DFT results

Q: What does r2SCAN meta-GGA give for BaCu₆Th₂ [P6/mmm]?
A: The energy above competing phases is 19 meV/atom.

Task: estimate the r2SCAN+rVV10 result for Na2PbF6 [R-3].
Answer: energy above competing phases 70 meV/atom

Q: What does r2SCAN meta-GGA give for AlBaPd [P4/nmm]?
A: The energy above competing phases is 29 meV/atom and the states at Fermi level is 0.77 per eV per atom.

Q: What does r2SCAN+rVV10 give for H₂N₂Th [P2₁/c]?
A: The energy above competing phases is -43 meV/atom.